DFT results

Calculations on a neutral In vacancy (10-fold site) in Au3In4 (C2/m) (28-atom supercell, Au-rich conditions) with GGA-PBEsol yield a defect formation energy of 0.68 eV. With r²SCAN+D3(BJ), we obtain for Al2In13Ga9Se24 (P31m) (close pair) a cell length a of 6.748 angstrom, a lattice constant c of 33.15 angstrom and a d_min(Al–Al) of 2.648 angstrom. With PET-MAD-S 1.6 (machine-learned potential), we obtain for HfTi2SiC4 (P3m1) a K_0 of 164 GPa. Calculations on NaLi2BiO4 (Fmmm) with r2SCAN meta-GGA yield a median photon energy of the optical transitions of 5.778 eV and a mixing energy relative to Li3BiO4 and Na3BiO4 in the I4/mmm structure of 17.09 meV per atom. In the lab, NiSi (Pnma) shows a work function of 4.82 eV. With BLYP, we obtain for a (001)-oriented B20 nickel monosilicide surface (P213) (d_slab = 11.2 Å) a WF of 4.19 eV. Calculations on a (11-20)-oriented AuIn4Sb surface (R-3m) (d_slab = 9.2 Å) with HSE12s yield a calculated band-gap energy of 0.00 eV. Calculations on a neutral Sb vacancy in Ti6CSb2 (P-62m) (calculated in a cell of 27 atoms) with HSE06 hybrid DFT yield a N(E) within ~0.4 eV of E_F of 0.531 states/eV per atom. Calculations on Sc-site As (8-fold site) in Sc5Si3 (P63/mcm) (1 out of 20) with HSE06 hybrid DFT yield a substitutional energy of 2.13 eV. With r2SCAN meta-GGA, we obtain for Ge-site Si in FeGaGe (Fddd) (1 out of 12) (remark: doubtful) a substitutional energy of -0.16 eV. Calculations on alpha-thorium(IV) chloride with r²SCAN+D4 yield a calculated band-gap energy of 4.17 eV. Calculations on In substituting for Sn (site 2 of 2) in MgSn3 (I4/mmm) (1 in 24) with r2SCAN meta-GGA yield a N(E) within ~0.4 eV of E_F of 0.460 states/eV per atom. With r2SCAN meta-GGA, we obtain for a neutral O vacancy in InCu3O2 (Pccm) (calculated in a cell of 24 atoms) a N(E) within ~0.4 eV of E_F of 0.177 states/eV per atom. With r2SCAN meta-GGA, we obtain for a (010) film of W2Ga2Al7 (~12 Å thick, indexed on the ordered crystal's axes, outermost Ga replaced by Cd) a WF of 3.50 eV. Calculations on a (110)-oriented HgPb2Br4 surface (C2/m) (d_slab = 12.7 Å) with GGA-PBEsol yield a calculated direct gap E_g,dir of 1.780 eV. Calculations on Ga2Al2S2TeSe3 (P1) with MS2 (remark: doubtful: it includes the strain energy of another functional's geometry) yield a ΔH_f of -0.76 eV atom⁻¹. Calculations on Hf3ZrC4 (P4/mmm) with r2SCAN meta-GGA yield a volume per atom of 12.6 Å³/atom.